Computed values

DFT-r2SCAN predicts that an In atom (bonded to 5 O; 3.33 Å from the defect) at interstitial H (charge -1; as H on metal; nearest metals Ga at 1.6 Å, Zn at 2.5 Å, Ga at 2.7 Å, In at 2.9 Å and In at 3.3 Å) in amorphous In-Ga-Zn oxide (In:Ga:Zn = 1:4:1) (remark: such values missed their lab check, which had only other elements; a learned potential made the glass; usually not the lowest form at this charge) has a QCC C_Q for In-115 of 210 MHz and an asymmetry parameter of the nuclear quadrupole interaction of 0.29.

RPBE ΔSCF on r²SCAN+rVV10 geometries gives an O atom (bonded to 2 O) of intact adsorbed O3 on Ru(0001) slab with an ordered (2×2) overlayer of O adatoms in threefold hcp positions (¼ monolayer) (adsorption density 0.99 nm⁻²) (remark: not checked against measurements; at best metastable, as a reacted form is lower) a core-level O 1s binding-energy shift (relative to O bonded to 2 O in gaseous O3, after adding the adsorbate-free surface's work function) of -9.77 eV.

RPBE on rescaled r²SCAN geometries predicts that a freestanding 5.01-nm-thick (100)-oriented thin film of copper (Fm-3m) (28 monolayers, 300 K, transport along [011]) (remark: not checked against measurements) has a ballistic conductance per unit width of 73.7 G₀/nm, a G_ballistic/A of 1.11 ×10¹⁵ S/m², a specific ballistic conductance (G/A) divided by its bulk value of 0.993 and a σ/σ_bulk (same constant τ) of 0.965.

PBEsol ΔSCF on r²SCAN+rVV10 geometries gives a C atom (in C6H17HfN2Se; bonded to 3 H and C; one of 2 alike) of the adsorbed product of the step O-Hf(NEtMe)3* + H2Se → O-Hf(NEtMe)2(SeH)* + HNEtMe (earlier: Hf(NEtMe)4 binds at O-H and loses NEtMe as HNEtMe) on α-cristobalite SiO2(101) with 4.9 single silanols per nm² (coverage 0.61 per nm²) (remark: not checked against measurements; the product may have lower forms) a C 1s BE shift referenced to C attached to 3 H and one C in TEMAHf vapor of -0.42 eV.

DD-r²SCAN predicts that a vacancy of Hf in HfSiO4 (I41/amd) (net spin 0 μB at charge -2 and 1 μB at charge -3) (remark: a lower electronic state was found; one charge is never the lowest (negative U); such values missed their lab check) has a Franck–Condon relaxation energy in charge state -2 after a vertical transition from charge state -3 of 3.01 eV and a Franck–Condon relaxation energy in charge state -3 after a vertical transition from charge state -2 of 5.23 eV.

r²SCAN-D4//ωB97X-D3(BJ) predicts that gaseous OsOCl3⁻ (singlet, anion of: trichlorooxoosmium) has an electronic energy of the triplet state with respect to the singlet state of 0.10 eV.

DFT (LDA) predicts that Ge-substituted anatase TiO2 (2 Ge on Ti sites per 8 formula units) (single quasirandom configuration, fully relaxed at zero pressure) (remark: the same calculation in r2SCAN+rVV10 missed its lab check; these methods wrongly put other TiO2 phases below rutile) has an energy relative to rutile of 3.8 meV per formula unit.

rev-vdW-DF2 gives the band of the Si-H stretch of SiH bonded to Ge and two Si (one mode per cell) at the reacting site before the step SiH2Cl2(g) → SiH2Cl* + Cl* (at two bonded surface atoms (bare Ge and bare Ge)) on Si(110) covered with hydrogen except at the reacting site (1.3 nm² surface cell) an avg. bond length (stretching bonds) of 1.511 Å.

LAK on r²SCAN geometries gives an H atom (neighbours Ga at 1.61 Å (which has 4 O), In at 2.03 Å (5 O); nearest O at 2.48 and 2.65 Å) at an O vacancy holding one H (charge +1; as H on metal; the missing O was bonded to 1 In and 2 Ga; nearest metals Ga at 1.5 Å, Ga at 2.0 Å, In at 2.5 Å, In at 3.2 Å and Ga at 3.6 Å) in non-crystalline InGaZnO4 formed by cooling at 3 kelvin per picosecond (remark: such values missed their lab check, which had only other elements; a learned potential made the glass; includes a lasting rearrangement of the glass) a ²H quadrupolar coupling constant (C_Q) of 0.095 MHz and an asymmetry parameter of the nuclear quadrupole interaction of 0.09.

DFT-HSE06 gives an O vacancy near the HfO2/SiO2/Si0.75Ge0.25(001) interface (Si0.75Ge0.25 strained to Si) (2.2 Å into the amorphous SiO2 from interface 1, the upper (001) face of Si0.75Ge0.25 against SiO2, at a site bonded to 2 Si) (remark: one site in one model; one charge is only metastable; not converged with the cell's size; this method missed its lab check) an ε(+1/0) − E_VBM, Si0.75Ge0.25 of -1.13 eV, a CTL (+1/0) depth below the Si0.75Ge0.25 CBM of 2.04 eV, a defect level (+1/0) above E_V of a-SiO2 of 2.93 eV, a (+1/0) charge transition level below the CBM of amorphous SiO2 of 4.54 eV, a defect level (+1/0) above E_V of a-HfO2 of 2.33 eV and a (+1/0) charge transition level below the CBM of amorphous HfO2 of 3.23 eV.

r²SCAN+rVV10 gives a superlattice built from repeated rutile TiO2/SnO2 (110) bilayers (layers 1 and 3 cation planes thick, respectively, unstressed cell, space group Pm) (remark: not checked against measurements) a CN_eff(Sn) of 6, a max. Sn displacement from ideal site of 0.06 Å and a max. O displacement from ideal site of 0.09 Å.

PBE0-D3(BJ)/SMD//B3LYP-D4 gives the Si–Si cleavage step involving two HF molecules in aqueous silicon etching (cluster model Si(SiH3)2(OH)-SiH3) (associative route in 1 M pre-associated etchant with 3 extra explicit solvent waters) (remark: this method missed its lab check; in ωB97M-V/SMD it lies below a neighboring minimum, so is no barrier from that side) a Gibbs free energy change at 25 °C from the separated reactants to the third transition state (2 H transfers) of 87.9 kJ/mol.

PBEsol + a wind-force scattering model predicts that the vacancy-mediated Mo self-diffusion jump in pentamolybdenum trisilicide (I4/mcm) (migration between symmetry-equivalent Mo sites at Wyckoff position 16k, jump length 2.86 Å, vector (0, 0.15, -0.5) in lattice coordinates) (remark: the same calculation in r2SCAN missed its lab check; its sign is often wrong in transition metals) has an electromigration wind-force coefficient K, Z*_wind × ρ, with j parallel to the jump vector (negative = force in the direction of electron flow) of -220 uOhm cm.

optB88-vdW//r²SCAN+rVV10 gives the reaction Hf(MeCp)2Me(OMe) → C14H19HfO* + H* (by C-H scission; Hf(MeCp)2Me(OMe) = methoxo(methyl)bis(methylcyclopentadienyl)hafnium) at a full inhibitor layer of acetic acid (bound by AcOH → C2H3O2* + ½ H2; 7.4 per nm²) on clean tungsten (110) surface (surface cell area 1.48 nm²) (remark: not checked against measurements; from a constrained structure, not a true saddle; its electronic state is in doubt; the inhibitors move aside, over an unknown barrier) an activation energy from the adsorbed state of 5.05 eV.

ωB97M-V/SMD//B3LYP-D4 predicts that the first intermediate in the aqueous cleavage of the Si-O bond of SiF3-OSO2OH (a cluster model of SiO2 in sulfuric acid) by H3PO4 (3 further explicit waters, etchant at 1 mol/L, associative path; at this point: adduct) has a Si-O Wiberg bond order (bond to the leaving group) of 0.45, an intrinsic atomic orbital (IAO) charge on the Si center of 2.05 e and an IAO charge on the leaving O of -0.94 e.

RPBE//rev-vdW-DF2 predicts that CCCC* dissociation into CCC* and C* on the Al/Ni-terminated NiAl(110) surface has an E_TS − E_IS, with the adsorbed reactant as initial state of 1.51 eV.